First-principles data

r2SCAN meta-GGA gives zinc sulphide (P3m1) an electron Frohlich coupling of 0.533, an electron polaron binding of 23 meV, an electron polaron mass of 0.22 m_e and a mean longitudinal polar phonon of 42 meV.